DFT results

DFT (r2SCAN) run on hexagonal TaV₂ZnC₂ [No. 194] finished: shear modulus of elasticity = 130 GPa, E = 315 GPa
DFT (r2SCAN) run on tetragonal FeCoAl₂ [No. 139] finished: shear modulus of elasticity = 111 GPa, E = 270 GPa
DFT (r2SCAN) run on orthorhombic LuNiAs [No. 62] finished: shear modulus of elasticity = 61 GPa, E = 159 GPa
r²SCAN+rVV10 run on Ba2PdO2Cl2 [I4/mmm] finished: shear modulus of elasticity = 33 GPa, E = 86 GPa
DFT (r2SCAN) run on Nb4Rh17Te4 [Amm2] finished: shear modulus of elasticity = 69 GPa, E = 178 GPa
r²SCAN+rVV10 run on monoclinic KCr₂Te₄ [No. 11] finished: shear modulus of elasticity = 13 GPa, E = 33 GPa
DFT (r2SCAN) run on tetragonal ordered In₀.₅Ga₀.₅N [No. 115] finished: shear modulus of elasticity = 76 GPa, E = 198 GPa
DFT (r2SCAN) run on monoclinic Na₈GdGa₆Ge₅O₂₄(CH₄)(BH₄) [No. 3] finished: shear modulus of elasticity = 15 GPa, E = 40 GPa
DFT (r2SCAN) run on tetragonal NiIr₄ [No. 87] finished: shear modulus of elasticity = 186 GPa, E = 472 GPa
DFT (r2SCAN) run on orthorhombic CsPt₅SbTe₂ [No. 65] finished: shear modulus of elasticity = 17 GPa, E = 45 GPa
r²SCAN+U run on tetragonal Al₂WO₆ [No. 136] finished: shear modulus of elasticity = 146 GPa, E = 364 GPa
DFT (r2SCAN) run on AlTi₃N₂ MAX phase finished: shear modulus of elasticity = 137 GPa, E = 332 GPa
DFT (r2SCAN) run on trigonal CsBaHf₆N₉ [No. 149] finished: shear modulus of elasticity = 74 GPa, E = 189 GPa
DFT (r2SCAN) run on orthorhombic Mo₃Co₂Si₃ [No. 63] finished: shear modulus of elasticity = 109 GPa, E = 285 GPa
DFT (r2SCAN) run on hexagonal Sc₂AsS [No. 194] finished: shear modulus of elasticity = 67 GPa, E = 163 GPa
DFT (r2SCAN) run on KIr2O4 [Pmmn] finished: shear modulus of elasticity = 32 GPa, E = 86 GPa